Computed values

compound & space group & case & method & remark & surface energy [J/m2] \\
\hline
GaGe2Sb & I-42d & (110) surface, 6.3 Å film & LDA & doubtful: it includes the strain energy of another functional's geometry & 0.81 \\
VSnS$_4$ & Imma & (1 1 0)-oriented surface, t$_{film}$ = 4.9 Å & HSEsol & doubtful: it includes the strain energy of another functional's geometry & 0.31 \\
RaAgSF & P4/nmm & (100) surface, 8.6 Å film & revTPSS & doubtful: it includes the strain energy of another functional's geometry & 0.51 \\
InGa3Al2N6 & P31m & (10-10) surface, 14.5 Å film & HSE06 & - & 2.08 \\
CsCu$_2$Cl$_2$I & P2$_1$/m & (1 0 0)-oriented surface, t$_{film}$ = 7.1 Å & r2SCAN+SOC & doubtful: it includes the strain energy of another functional's geometry & 0.15 \\
Co7Ga3 & C2/m & (110) surface, 7.6 Å film & optB86b-vdW & doubtful: it includes the strain energy of another functional's geometry & 2.40 \\
ScNi$_2$Sb & P6$_3$/mmc & (10-10)-oriented surface, t$_{film}$ = 7.2 Å & PBEsol & - & 1.91 \\
SnSi$_8$C & Cm & (0 1 0)-oriented surface, t$_{film}$ = 5.6 Å & SCAN & doubtful: it includes the strain energy of another functional's geometry & 1.32 \\
Ta$_4$WCr & P4/mmm & (1 1 0)-oriented surface, t$_{film}$ = 6.7 Å & r²SCAN & - & 2.88 \\
Cd$_3$Hg$_2$S$_3$Se$_2$ & C2 & (1 0 0)-oriented surface, t$_{film}$ = 4.7 Å & HSE06 & - & 0.38 \\
SrCa2Zn2 & Cmmm & (100) surface, 4.4 Å film & PBEsol+D3(BJ) & doubtful: it includes the strain energy of another functional's geometry & 0.81 \\
Ga$_5$P$_3$As$_2$ & C2 & (1 0 0)-oriented surface, t$_{film}$ = 17.5 Å & PBEsol & - & 1.14 \\
TlIn$_4$I$_5$ & Immm & (1 0 0)-oriented surface, t$_{film}$ = 9.6 Å & PBEsol & - & 0.13 \\
MnBiS$_2$Cl & Pnma & (0 1 0)-oriented surface, t$_{film}$ = 5.7 Å & r²SCAN & not the ground state & 0.62 \\
Y$_3$Cu$_4$Zn$_2$ & C2/m & (0 1 0)-oriented surface, t$_{film}$ = 8.5 Å & r²SCAN & - & 1.35 \\
LaYPdCu & F-43m & (110) surface, 10.0 Å film & PBEsol & - & 0.88 \\